First-principles data

## c-CCHCHCHCHCH/Rh(100)
rev-vdW-DF2 results
remark: this method missed its lab check
E_form using CH4 gas and H2 gas as references: 4.88 eV